mBEEF predicts that a neutral In vacancy in AuIn2Na3 [Fd-3m] (24-atom cell) has a D(E) averaged from about 0.4 eV below to about 0.4 eV above EF of 0.365 states/eV per atom.

DFT-PBEsol predicts that GeHf2 [P-62m] has a D(E) averaged from about 0.4 eV below to about 0.4 eV above EF of 0.532 states/eV per atom.